Calculated properties

formula	space group	case	theory	remark	¹⁴N HFC principal value A$_{ii}$ (lowest in magnitude) [MHz]	¹⁴N A-tensor eigenvalue of intermediate magnitude [MHz]	largest-magnitude principal component of the nitrogen-14 hyperfine interaction [MHz]	core-polarization correction to the ¹⁴N Fermi-contact hyperfine coupling [MHz]
β-silicon nitride	-	$\mathrm{V_{N}}$–$\mathrm{V_{Si}}$, charge 0, spin 1/2, on the N site with 3 Si at a mean 1.73 Å, about Cs symmetry, nucleus: N with 2 Si at 1.62 to 1.63 Å, 3.06 Å from the atom with the most spin, mean of 2 alike	HSE06	-	4.66	4.78	13.4	-2.70
wurtzite AlN	P63mc	vacancy of N next to interstitial H, charge +1, spin 1/2, about C1 symmetry, nucleus: N with 4 Al at 1.86 to 1.89 Å, 1.86 Å from the atom with the most spin, mean of 2 alike	HSE06	this charge is never the stable one	14.5	14.7	21.6	-1.93